Computed values

DFT-r2SCAN gives ZnSc4Se3 (space group Cmmm) a shear modulus of 45.9 GPa, a Young's modulus of 116 GPa, a Poisson ratio of 0.26, a density of 4.90 g/cm³, a hydrostatic bulk modulus of 79.7 GPa and a universal anisotropy index of 0.93.
DFT-r2SCAN predicts that CaIr4Zn8 (space group I4/mmm) has a shear modulus of 61.9 GPa, a Young's modulus of 161 GPa, a Poisson ratio of 0.30, a density of 10.9 g/cm³, a hydrostatic bulk modulus of 132 GPa and a universal anisotropy index of 1.4.
DFT-r2SCAN gives Y6RhGa2 (space group P-62m) a shear modulus of 27.0 GPa, a Young's modulus of 71.2 GPa, a Poisson ratio of 0.32, a density of 5.57 g/cm³, a hydrostatic bulk modulus of 64.7 GPa and a universal anisotropy index of 0.58.
DFT-r2SCAN predicts that BaPdCr2O8 (space group P-3) has a shear modulus of 25.5 GPa, a Young's modulus of 59.1 GPa, a Poisson ratio of 0.16, a density of 4.42 g/cm³, a hydrostatic bulk modulus of 26.5 GPa and a universal anisotropy index of 1.2.
DFT-r2SCAN predicts that Zr4AgAu3 (space group P4mm) has a shear modulus of 58.2 GPa, a Young's modulus of 152 GPa, a Poisson ratio of 0.31, a density of 11.1 g/cm³, a hydrostatic bulk modulus of 132 GPa and a universal anisotropy index of 0.54.
DFT-r2SCAN gives Cs2KCuF6 (space group Fm-3m) a shear modulus of 20.4 GPa, a Young's modulus of 52.5 GPa, a Poisson ratio of 0.29, a density of 4.47 g/cm³, a hydrostatic bulk modulus of 41.0 GPa and a universal anisotropy index of 0.31.
DFT-r2SCAN predicts that Y2RuIr3P4 (space group P-4m2) has a shear modulus of 79.9 GPa, a Young's modulus of 211 GPa, a Poisson ratio of 0.32, a density of 10.2 g/cm³, a hydrostatic bulk modulus of 198 GPa and a universal anisotropy index of 0.18.
DFT-r2SCAN predicts that La2PdPtP2 (space group P-6m2) has a shear modulus of 48.3 GPa, a Young's modulus of 127 GPa, a Poisson ratio of 0.32, a density of 8.38 g/cm³, a hydrostatic bulk modulus of 113 GPa and a universal anisotropy index of 0.12.
DFT-r2SCAN predicts that Ba3Te4O11 (space group P-1) has a shear modulus of 17.7 GPa, a Young's modulus of 45.1 GPa, a Poisson ratio of 0.27, a density of 5.42 g/cm³, a hydrostatic bulk modulus of 32.3 GPa and a universal anisotropy index of 0.79.
DFT-r2SCAN predicts that YSc2Pd4Zn (space group R-3m) has a shear modulus of 22.9 GPa, a Young's modulus of 63.5 GPa, a Poisson ratio of 0.39, a density of 7.73 g/cm³, a hydrostatic bulk modulus of 89.7 GPa and a universal anisotropy index of 0.81.
DFT-r2SCAN predicts that Sc4PtZnGa2 (space group R-3m) has a shear modulus of 45.2 GPa, a Young's modulus of 117 GPa, a Poisson ratio of 0.30, a density of 6.54 g/cm³, a hydrostatic bulk modulus of 96.7 GPa and a universal anisotropy index of 1.4.
r2SCAN+rVV10 gives BaLa2Ge2S8 (space group Cc) a shear modulus of 14.4 GPa, a Young's modulus of 38.9 GPa, a Poisson ratio of 0.35, a density of 4.05 g/cm³, a hydrostatic bulk modulus of 41.1 GPa and a universal anisotropy index of 0.46.